Au2CdSiSe2Te2 [Fmm2] / MGGAC / computed direct band gap: 0.473 eV
molybdenum tungsten oxide (Mo3WO12) [P1], +3% biaxial strain in the (001) plane, other dimensions held / r2SCAN+SOC / strain energy Es: 6.562 meV/atom / mean biaxial stress (tension positive): 2.437 GPa
intermetallic PtPd2Au [P4/mmm], on the lattice of PtPd2Cu / r2SCAN-L / near-Fermi-level density of states (DOS, window half-width ≈ 0.2 eV): 1.114 states/eV per atom / average electron speed at the Fermi level: 3.532 10⁵ m/s
YBiO4 [C2/c] / r²SCAN / atomic volume: 13.2 A^3/atom
scandium ruthenium cobalt carbide (ScRuCo2C) [P4/mmm], +1% biaxial strain in the (001) plane / HSE06 (remark: doubtful) / strain energy Es: 2.809 meV/atom / mean biaxial stress (tension positive): 3.656 GPa
InAsS3 [Cmc2_1] / r2SCAN+rVV10 (remark: doubtful: it includes the strain energy of another functional's geometry) / E_form: -0.48 eV/atom
intermetallic MgPdZn2 [I4/mmm] / PBEsol / resistivity ρ at 300 K: 7.1 uOhm cm
CaAl2Ge2O8 [P-3] / DD-RSH-CAM / computed bandgap energy: 8.29 eV
ZrW2O8 [P-3m1] / N12 / reciprocal of the direction-averaged inverse hole effective mass: 4.529 m_0
TiSi2C3 [P3m1] / HLE17 / CBM effective mass: 0.62 m_0
LiNbO3-type ZnTiO3, -0.8% uniaxial strain along [1-100] / r²SCAN / static k value: 32.9 [experiment: unstrained ZnTiO3 (R-3): static permittivity = 19 (ceramic, at 10 GHz)]
LuSc3C2Cl4 [Pm] / r2SCAN+D3(BJ) / maximum zone-centre vibrational frequency of the computational cell: 601.7 cm-1 / ΔH_mix relative to Lu2CCl2 (R-3m) and Sc2CCl2 (R-3m): 6.142 meV/atom